Relaxed structures from a DFT study of atomic O adsorbed on Si-terminated tetragonal WSi2(112) precovered with 12.1 O per nm²

They can include metastable forms and reference structures, such as a clean host or a free molecule. Learned potentials proposed many of the starting structures, and made any amorphous part.

A slab (O16Si60W24), relaxed in rev-vdW-DF2 with the first 48 atoms held:
100
Lattice="12.8777 0 0 -3.2607 9.6582 0 0 0 25" pbc="T T F"
Si 3.079 3.092 6
Si 9.518 3.092 6
Si -0.154 6.311 6
Si 6.285 6.311 6
Si 3.051 9.531 6
Si 9.49 9.531 6
Si 5.51 2.3 6.67
Si 11.949 2.3 6.67
Si 2.276 5.519 6.67
Si 8.715 5.519 6.67
Si -0.957 8.739 6.67
Si 5.482 8.739 6.67
W 1.479 1.485 7.322
W 7.918 1.485 7.322
W 4.685 4.705 7.322
W 11.124 4.705 7.322
W 1.451 7.924 7.322
W 7.89 7.924 7.322
Si 3.887 0.671 7.973
Si 10.326 0.671 7.973
Si 0.654 3.89 7.973
Si 7.093 3.89 7.973
Si 3.86 7.109 7.973
Si 10.299 7.109 7.973
Si 3.085 3.098 8.643
Si 9.524 3.098 8.643
Si -0.148 6.317 8.643
Si 6.29 6.317 8.643
Si 3.057 9.537 8.643
Si 9.496 9.537 8.643
W 5.493 2.283 9.294
W 11.932 2.283 9.294
W 2.26 5.503 9.294
W 8.699 5.503 9.294
W -0.973 8.722 9.294
W 5.465 8.722 9.294
Si 1.462 1.468 9.946
Si 7.901 1.468 9.946
Si 4.668 4.688 9.946
Si 11.107 4.688 9.946
Si 1.435 7.907 9.946
Si 7.874 7.907 9.946
Si 3.893 0.676 10.616
Si 10.332 0.676 10.616
Si 0.66 3.896 10.616
Si 7.099 3.896 10.616
Si 3.866 7.115 10.616
Si 10.304 7.115 10.616
W 9.522 3.08 11.187
W -0.159 6.325 11.189
W 6.278 6.325 11.225
W 3.068 9.523 11.185
W 9.496 9.536 11.219
W 3.101 3.12 11.251
Si 5.529 2.303 12.017
Si 2.143 5.478 12.035
Si 8.701 5.561 12.021
Si 11.85 2.213 12.069
Si 5.379 8.66 12.095
Si -0.966 8.818 12.052
Si 8.056 1.484 12.545
Si 4.895 4.651 12.499
Si 11.177 4.748 12.535
Si 8.025 7.949 12.585
Si 1.574 7.954 12.552
Si 1.645 1.59 12.662
W 7.24 3.853 13.143
W 10.411 7.118 13.127
W 10.312 0.551 13.249
W 4.042 0.679 13.179
W 0.514 3.868 13.187
W 3.79 6.963 13.281
O 6.004 0.633 14.452
O 9.148 3.866 14.48
O -0.521 7.088 14.558
Si -0.728 2.259 14.702
O 3.181 5.838 14.743
Si 5.62 8.603 14.707
Si -2.708 8.952 14.719
O 12.309 0.535 14.833
Si 6.93 5.663 14.766
Si 9.68 5.466 14.93
O 5.887 6.931 14.936
Si 6.659 2.184 14.984
Si 9.489 2.247 14.992
Si 0.07 8.666 14.957
Si 2.918 8.697 14.991
Si 3.896 2.316 15.108
Si 2.02 4.646 15.057
Si -0.377 5.447 15.073
O 8.256 5.959 15.709
O -1.386 9.233 15.685
O 10.925 2.489 15.835
O 2.914 3.429 15.773
O 1.489 8.431 15.848
O 4.368 8.822 15.822
O 8.065 1.978 15.861
O 5.319 2.547 15.925
O 11.028 5.286 15.878
O 0.919 5.342 16.124

A slab (O16Si60W24), relaxed in rev-vdW-DF2 with the first 48 atoms held:
100
Lattice="12.8777 0 0 -3.2607 9.6582 0 0 0 25" pbc="T T F"
Si 3.079 3.092 6
Si 9.518 3.092 6
Si -0.154 6.311 6
Si 6.285 6.311 6
Si 3.051 9.531 6
Si 9.49 9.531 6
Si 5.51 2.3 6.67
Si 11.949 2.3 6.67
Si 2.276 5.519 6.67
Si 8.715 5.519 6.67
Si -0.957 8.739 6.67
Si 5.482 8.739 6.67
W 1.479 1.485 7.322
W 7.918 1.485 7.322
W 4.685 4.705 7.322
W 11.124 4.705 7.322
W 1.451 7.924 7.322
W 7.89 7.924 7.322
Si 3.887 0.671 7.973
Si 10.326 0.671 7.973
Si 0.654 3.89 7.973
Si 7.093 3.89 7.973
Si 3.86 7.109 7.973
Si 10.299 7.109 7.973
Si 3.085 3.098 8.643
Si 9.524 3.098 8.643
Si -0.148 6.317 8.643
Si 6.29 6.317 8.643
Si 3.057 9.537 8.643
Si 9.496 9.537 8.643
W 5.493 2.283 9.294
W 11.932 2.283 9.294
W 2.26 5.503 9.294
W 8.699 5.503 9.294
W -0.973 8.722 9.294
W 5.465 8.722 9.294
Si 1.462 1.468 9.946
Si 7.901 1.468 9.946
Si 4.668 4.688 9.946
Si 11.107 4.688 9.946
Si 1.435 7.907 9.946
Si 7.874 7.907 9.946
Si 3.893 0.676 10.616
Si 10.332 0.676 10.616
Si 0.66 3.896 10.616
Si 7.099 3.896 10.616
Si 3.866 7.115 10.616
Si 10.304 7.115 10.616
W -0.161 6.289 11.219
W 6.276 6.306 11.237
W 3.072 9.51 11.228
W 9.477 9.531 11.227
W 3.069 3.089 11.26
W 9.534 3.093 11.326
Si 11.93 2.199 11.927
Si 5.457 2.294 11.965
Si 8.646 5.571 11.983
Si 5.45 8.63 12.045
Si -1.002 8.74 11.999
Si 2.204 5.474 12.053
Si 1.553 1.5 12.525
Si 4.711 4.742 12.541
Si 1.554 7.947 12.549
Si 7.939 7.935 12.506
Si 7.973 1.413 12.587
Si 11.202 4.777 12.592
W 3.93 0.646 13.169
W 7.1 3.879 13.2
W 10.337 7.13 13.174
W 10.333 0.57 13.259
W 0.603 3.852 13.259
W 3.846 7.096 13.283
Si 9.546 2.978 13.746
Si -0.666 2.131 14.411
O -0.69 7.014 14.534
Si 5.786 2.327 14.554
O 5.675 0.638 14.653
Si 3.271 2.391 14.676
O 8.802 4.075 14.726
Si 6.738 5.766 14.698
Si -2.709 8.951 14.81
O 10.581 2.247 14.863
Si -0.053 8.584 14.939
O 2.099 3.511 15.016
Si 1.802 5.188 15.041
Si 9.465 5.676 15.013
O 3.076 6.134 15.044
O 5.537 6.856 14.982
Si 5.159 8.491 14.973
O 6.484 9.402 14.984
O 12.541 0.651 15.103
Si -0.619 5.407 15.12
Si 2.731 8.678 15.1
O 4.568 2.864 15.602
O 7.998 6.19 15.693
O -1.403 9.098 15.816
O 10.804 5.254 15.938
O 1.304 8.309 15.873
O 4.045 8.861 16.143
O 0.656 5.453 16.211

A slab (O16Si60W24), relaxed in rev-vdW-DF2 with the first 48 atoms held:
100
Lattice="12.8777 0 0 -3.2607 9.6582 0 0 0 22.5" pbc="T T F"
Si 3.079 3.092 6
Si 9.518 3.092 6
Si -0.154 6.311 6
Si 6.285 6.311 6
Si 3.051 9.531 6
Si 9.49 9.531 6
Si 5.51 2.3 6.67
Si 11.949 2.3 6.67
Si 2.276 5.519 6.67
Si 8.715 5.519 6.67
Si -0.957 8.739 6.67
Si 5.482 8.739 6.67
W 1.479 1.485 7.322
W 7.918 1.485 7.322
W 4.685 4.705 7.322
W 11.124 4.705 7.322
W 1.451 7.924 7.322
W 7.89 7.924 7.322
Si 3.887 0.671 7.973
Si 10.326 0.671 7.973
Si 0.654 3.89 7.973
Si 7.093 3.89 7.973
Si 3.86 7.109 7.973
Si 10.299 7.109 7.973
Si 3.085 3.098 8.643
Si 9.524 3.098 8.643
Si -0.148 6.317 8.643
Si 6.29 6.317 8.643
Si 3.057 9.537 8.643
Si 9.496 9.537 8.643
W 5.493 2.283 9.294
W 11.932 2.283 9.294
W 2.26 5.503 9.294
W 8.699 5.503 9.294
W -0.973 8.722 9.294
W 5.465 8.722 9.294
Si 1.462 1.468 9.946
Si 7.901 1.468 9.946
Si 4.668 4.688 9.946
Si 11.107 4.688 9.946
Si 1.435 7.907 9.946
Si 7.874 7.907 9.946
Si 3.893 0.676 10.616
Si 10.332 0.676 10.616
Si 0.66 3.896 10.616
Si 7.099 3.896 10.616
Si 3.866 7.115 10.616
Si 10.304 7.115 10.616
W 3.085 3.097 11.219
W 9.535 3.084 11.185
W -0.15 6.299 11.187
W 3.047 9.545 11.189
W 9.483 9.545 11.225
W 6.306 6.34 11.251
Si 8.734 5.523 12.017
Si 5.348 8.698 12.035
Si -0.971 8.781 12.021
Si 11.845 2.221 12.095
Si 5.5 2.379 12.052
Si 2.178 5.432 12.069
Si 11.262 4.703 12.545
Si 8.101 7.87 12.499
Si 1.505 7.968 12.535
Si 1.614 1.51 12.586
Si 8.041 1.515 12.552
Si 4.851 4.81 12.662
W 3.999 0.679 13.127
W 10.445 7.072 13.142
W 0.639 3.77 13.249
W 7.248 3.899 13.179
W 3.719 7.088 13.187
W 10.257 0.524 13.281
O 9.209 3.853 14.452
O -0.524 7.086 14.48
O 5.945 0.649 14.558
Si 12.086 2.165 14.707
Si 3.758 2.513 14.719
Si 2.477 5.478 14.702
O 6.386 9.057 14.743
O 2.637 3.755 14.833
Si -2.743 8.882 14.766
O 12.353 0.492 14.936
Si 0.008 8.686 14.929
Si 6.536 2.227 14.957
Si 9.384 2.258 14.991
Si 9.864 5.403 14.984
Si -0.183 5.466 14.992
Si 7.101 5.535 15.108
Si 5.225 7.866 15.057
Si 2.829 8.667 15.073
O 5.08 2.794 15.685
O -1.417 9.179 15.708
O 7.955 1.992 15.848
O 10.834 2.384 15.822
O 1.253 5.708 15.834
O 6.119 6.648 15.773
O -1.607 5.198 15.861
O 8.525 5.766 15.925
O 1.356 8.505 15.878
O 4.124 8.561 16.124

A slab (O16Si60W24), relaxed in rev-vdW-DF2 with the first 48 atoms held:
100
Lattice="12.8777 0 0 -3.2607 9.6582 0 0 0 22.5" pbc="T T F"
Si 3.079 3.092 6
Si 9.518 3.092 6
Si -0.154 6.311 6
Si 6.285 6.311 6
Si 3.051 9.531 6
Si 9.49 9.531 6
Si 5.51 2.3 6.67
Si 11.949 2.3 6.67
Si 2.276 5.519 6.67
Si 8.715 5.519 6.67
Si -0.957 8.739 6.67
Si 5.482 8.739 6.67
W 1.479 1.485 7.322
W 7.918 1.485 7.322
W 4.685 4.705 7.322
W 11.124 4.705 7.322
W 1.451 7.924 7.322
W 7.89 7.924 7.322
Si 3.887 0.671 7.973
Si 10.326 0.671 7.973
Si 0.654 3.89 7.973
Si 7.093 3.89 7.973
Si 3.86 7.109 7.973
Si 10.299 7.109 7.973
Si 3.085 3.098 8.643
Si 9.524 3.098 8.643
Si -0.148 6.317 8.643
Si 6.29 6.317 8.643
Si 3.057 9.537 8.643
Si 9.496 9.537 8.643
W 5.493 2.283 9.294
W 11.932 2.283 9.294
W 2.26 5.503 9.294
W 8.699 5.503 9.294
W -0.973 8.722 9.294
W 5.465 8.722 9.294
Si 1.462 1.468 9.946
Si 7.901 1.468 9.946
Si 4.668 4.688 9.946
Si 11.107 4.688 9.946
Si 1.435 7.907 9.946
Si 7.874 7.907 9.946
Si 3.893 0.676 10.616
Si 10.332 0.676 10.616
Si 0.66 3.896 10.616
Si 7.099 3.896 10.616
Si 3.866 7.115 10.616
Si 10.304 7.115 10.616
W 3.072 3.106 11.225
W 9.513 3.106 11.189
W -0.137 6.303 11.185
W 6.291 6.317 11.219
W 3.056 9.519 11.187
W 9.512 9.559 11.251
Si 5.496 2.342 12.021
Si 11.815 2.259 12.035
Si -0.938 8.742 12.017
Si 2.173 5.441 12.095
Si 8.706 5.598 12.052
Si 5.384 8.652 12.069
Si 1.689 1.431 12.499
Si 7.971 1.529 12.535
Si 1.59 7.923 12.545
Si 4.819 4.73 12.586
Si 11.247 4.735 12.552
Si 8.056 8.029 12.662
W 4.034 0.633 13.142
W 7.205 3.898 13.127
W 10.186 0.649 13.187
W 3.845 6.99 13.249
W 10.453 7.118 13.179
W 0.585 3.744 13.281
O 5.942 0.647 14.48
O -0.463 7.072 14.452
O 9.151 3.868 14.558
O -0.025 2.619 14.743
Si 2.414 5.384 14.707
Si 6.964 5.732 14.719
Si 5.683 8.697 14.702
Si 3.723 2.443 14.766
O 5.842 6.974 14.833
Si 6.474 2.247 14.929
O 2.68 3.712 14.936
Si 9.742 5.447 14.957
Si -0.288 5.477 14.991
Si 0.192 8.623 14.984
Si 3.022 8.686 14.992
Si 11.692 1.427 15.057
Si 9.295 2.228 15.073
Si -2.571 8.755 15.107
O 5.05 2.74 15.708
O 8.285 6.014 15.685
O 12.585 0.209 15.773
O -1.718 5.211 15.848
O 1.162 5.603 15.822
O 4.458 8.928 15.835
O 7.822 2.067 15.878
O 1.598 8.417 15.861
O -1.148 8.986 15.925
O 10.591 2.123 16.124

A slab (O16Si60W24), relaxed in rev-vdW-DF2 with the first 48 atoms held:
100
Lattice="12.8777 0 0 -3.2607 9.6582 0 0 0 22.5" pbc="T T F"
Si 3.079 3.092 6
Si 9.518 3.092 6
Si -0.154 6.311 6
Si 6.285 6.311 6
Si 3.051 9.531 6
Si 9.49 9.531 6
Si 5.51 2.3 6.67
Si 11.949 2.3 6.67
Si 2.276 5.519 6.67
Si 8.715 5.519 6.67
Si -0.957 8.739 6.67
Si 5.482 8.739 6.67
W 1.479 1.485 7.322
W 7.918 1.485 7.322
W 4.685 4.705 7.322
W 11.124 4.705 7.322
W 1.451 7.924 7.322
W 7.89 7.924 7.322
Si 3.887 0.671 7.973
Si 10.326 0.671 7.973
Si 0.654 3.89 7.973
Si 7.093 3.89 7.973
Si 3.86 7.109 7.973
Si 10.299 7.109 7.973
Si 3.085 3.098 8.643
Si 9.524 3.098 8.643
Si -0.148 6.317 8.643
Si 6.29 6.317 8.643
Si 3.057 9.537 8.643
Si 9.496 9.537 8.643
W 5.493 2.283 9.294
W 11.932 2.283 9.294
W 2.26 5.503 9.294
W 8.699 5.503 9.294
W -0.973 8.722 9.294
W 5.465 8.722 9.294
Si 1.462 1.468 9.946
Si 7.901 1.468 9.946
Si 4.668 4.688 9.946
Si 11.107 4.688 9.946
Si 1.435 7.907 9.946
Si 7.874 7.907 9.946
Si 3.893 0.676 10.616
Si 10.332 0.676 10.616
Si 0.66 3.896 10.616
Si 7.099 3.896 10.616
Si 3.866 7.115 10.616
Si 10.304 7.115 10.616
W 3.088 3.084 11.22
W 9.511 3.082 11.19
W -0.141 6.32 11.211
W 6.272 6.324 11.214
W 3.063 9.525 11.209
W 9.491 9.537 11.223
Si 5.497 2.332 12.009
Si 8.68 5.555 12.024
Si 5.401 8.664 12.019
Si 11.856 2.231 12.052
Si 2.214 5.409 12.059
Si -0.982 8.803 12.054
Si 8.029 1.506 12.541
Si 4.785 4.708 12.501
Si 11.173 4.753 12.537
Si 1.604 1.591 12.644
Si 1.596 7.949 12.561
Si 8.006 7.948 12.56
W 10.375 7.109 13.134
W 10.302 0.576 13.225
W 4.001 0.693 13.189
W 0.509 3.887 13.205
W 7.198 3.884 13.166
W 3.854 6.962 13.287
O 5.914 0.72 14.487
O 9.123 3.834 14.473
Si 5.672 8.533 14.514
O -0.616 7.114 14.565
Si 12.094 2.279 14.7
Si -2.862 8.945 14.677
O 12.166 0.533 14.781
Si 7.012 5.673 14.849
O 3.196 5.914 14.812
Si 2.489 8.769 14.789
Si 9.703 5.418 14.947
Si 9.451 2.22 14.989
Si 6.617 2.252 15.01
Si -0.132 8.722 14.953
Si 3.849 2.364 15.114
Si 2.031 4.726 15.059
Si -0.377 5.469 15.069
O 6.133 7.028 15.097
O 4.071 8.39 15.163
O -1.569 9.271 15.677
O 10.872 2.482 15.846
O 2.873 3.475 15.783
O 8.334 5.858 15.819
O 8.021 1.918 15.855
O 5.27 2.601 15.945
O 11.05 5.249 15.887
O 1.283 8.474 15.886
O 0.918 5.417 16.118

A slab (O16Si60W24), relaxed in rev-vdW-DF2 with the first 48 atoms held:
100
Lattice="12.8777 0 0 -3.2607 9.6582 0 0 0 22.5" pbc="T T F"
Si 3.079 3.092 6
Si 9.518 3.092 6
Si -0.154 6.311 6
Si 6.285 6.311 6
Si 3.051 9.531 6
Si 9.49 9.531 6
Si 5.51 2.3 6.67
Si 11.949 2.3 6.67
Si 2.276 5.519 6.67
Si 8.715 5.519 6.67
Si -0.957 8.739 6.67
Si 5.482 8.739 6.67
W 1.479 1.485 7.322
W 7.918 1.485 7.322
W 4.685 4.705 7.322
W 11.124 4.705 7.322
W 1.451 7.924 7.322
W 7.89 7.924 7.322
Si 3.887 0.671 7.973
Si 10.326 0.671 7.973
Si 0.654 3.89 7.973
Si 7.093 3.89 7.973
Si 3.86 7.109 7.973
Si 10.299 7.109 7.973
Si 3.085 3.098 8.643
Si 9.524 3.098 8.643
Si -0.148 6.317 8.643
Si 6.29 6.317 8.643
Si 3.057 9.537 8.643
Si 9.496 9.537 8.643
W 5.493 2.283 9.294
W 11.932 2.283 9.294
W 2.26 5.503 9.294
W 8.699 5.503 9.294
W -0.973 8.722 9.294
W 5.465 8.722 9.294
Si 1.462 1.468 9.946
Si 7.901 1.468 9.946
Si 4.668 4.688 9.946
Si 11.107 4.688 9.946
Si 1.435 7.907 9.946
Si 7.874 7.907 9.946
Si 3.893 0.676 10.616
Si 10.332 0.676 10.616
Si 0.66 3.896 10.616
Si 7.099 3.896 10.616
Si 3.866 7.115 10.616
Si 10.304 7.115 10.616
W 3.085 3.097 11.219
W 9.535 3.084 11.185
W -0.15 6.299 11.187
W 3.047 9.545 11.189
W 9.483 9.545 11.225
W 6.306 6.339 11.251
Si 8.734 5.523 12.017
Si 5.348 8.698 12.035
Si -0.971 8.781 12.021
Si 11.845 2.222 12.095
Si 5.5 2.379 12.052
Si 2.178 5.432 12.069
Si 11.262 4.704 12.545
Si 8.1 7.87 12.499
Si 1.505 7.968 12.535
Si 1.613 1.511 12.586
Si 8.041 1.515 12.552
Si 4.85 4.81 12.662
W 3.999 0.679 13.126
W 10.445 7.072 13.142
W 0.639 3.771 13.249
W 7.247 3.899 13.179
W 3.719 7.088 13.187
W 10.258 0.524 13.281
O 9.208 3.853 14.453
O -0.526 7.087 14.481
O 5.944 0.649 14.558
Si 12.084 2.166 14.707
Si 3.757 2.514 14.718
Si 2.476 5.478 14.702
O 6.385 9.058 14.744
O 2.635 3.755 14.832
Si -2.746 8.883 14.764
O 12.347 0.492 14.931
Si 0.006 8.687 14.929
Si 6.535 2.227 14.957
Si 9.383 2.258 14.991
Si 9.863 5.404 14.984
Si -0.184 5.467 14.992
Si 7.1 5.536 15.107
Si 5.224 7.867 15.057
Si 2.827 8.667 15.073
O 5.079 2.795 15.685
O -1.42 9.181 15.706
O 7.954 1.992 15.848
O 10.833 2.385 15.822
O 1.252 5.709 15.834
O 6.117 6.648 15.773
O -1.608 5.198 15.86
O 8.523 5.768 15.924
O 1.353 8.507 15.878
O 4.122 8.561 16.125

A slab (O15Si60W24), relaxed in rev-vdW-DF2 with the first 48 atoms held:
99
Lattice="12.8777 0 0 -3.2607 9.6582 0 0 0 22.5" pbc="T T F"
Si 3.079 3.092 6
Si 9.518 3.092 6
Si -0.154 6.311 6
Si 6.285 6.311 6
Si 3.051 9.531 6
Si 9.49 9.531 6
Si 5.51 2.3 6.67
Si 11.949 2.3 6.67
Si 2.276 5.519 6.67
Si 8.715 5.519 6.67
Si -0.957 8.739 6.67
Si 5.482 8.739 6.67
W 1.479 1.485 7.322
W 7.918 1.485 7.322
W 4.685 4.705 7.322
W 11.124 4.705 7.322
W 1.451 7.924 7.322
W 7.89 7.924 7.322
Si 3.887 0.671 7.973
Si 10.326 0.671 7.973
Si 0.654 3.89 7.973
Si 7.093 3.89 7.973
Si 3.86 7.109 7.973
Si 10.299 7.109 7.973
Si 3.085 3.098 8.643
Si 9.524 3.098 8.643
Si -0.148 6.317 8.643
Si 6.29 6.317 8.643
Si 3.057 9.537 8.643
Si 9.496 9.537 8.643
W 5.493 2.283 9.294
W 11.932 2.283 9.294
W 2.26 5.503 9.294
W 8.699 5.503 9.294
W -0.973 8.722 9.294
W 5.465 8.722 9.294
Si 1.462 1.468 9.946
Si 7.901 1.468 9.946
Si 4.668 4.688 9.946
Si 11.107 4.688 9.946
Si 1.435 7.907 9.946
Si 7.874 7.907 9.946
Si 3.893 0.676 10.616
Si 10.332 0.676 10.616
Si 0.66 3.896 10.616
Si 7.099 3.896 10.616
Si 3.866 7.115 10.616
Si 10.304 7.115 10.616
W 3.078 3.098 11.223
W 9.524 3.09 11.187
W -0.153 6.299 11.19
W 6.28 6.324 11.229
W 3.057 9.537 11.207
W 9.506 9.529 11.204
Si 11.876 2.256 12
Si 2.179 5.427 12.043
Si 8.682 5.568 12.019
Si -0.977 8.768 12.003
Si 5.499 2.371 12.055
Si 5.4 8.688 12.139
Si 11.23 4.713 12.54
Si 1.481 7.978 12.528
Si 1.596 1.512 12.577
Si 8.049 1.51 12.56
Si 4.824 4.811 12.642
Si 7.997 7.965 12.58
W 3.977 0.684 13.124
W 10.394 7.082 13.127
W 10.387 0.652 13.175
W 7.225 3.905 13.19
W 3.68 7.087 13.23
W 0.614 3.789 13.257
O 9.165 3.837 14.472
O -0.621 7.124 14.499
O 5.938 0.633 14.617
Si 2.322 5.438 14.61
Si -2.888 8.927 14.637
Si 11.974 2.233 14.699
Si 3.746 2.525 14.714
O 12.084 0.477 14.766
O 2.617 3.755 14.865
Si -0.123 8.743 14.9
Si 6.529 2.223 14.97
Si 9.39 2.225 15.012
Si 9.816 5.398 14.965
Si -0.25 5.506 14.992
Si 7.067 5.486 15.148
Si 2.696 8.667 15.111
Si 4.778 7.323 15.306
O -1.587 9.282 15.602
O 5.065 2.796 15.689
O 1.194 5.745 15.826
O 7.941 1.966 15.863
O 10.802 2.437 15.909
O -1.662 5.215 15.859
O 8.487 5.786 15.927
O 1.208 8.548 15.885
O 6.044 6.522 15.966
O 3.924 8.348 16.284
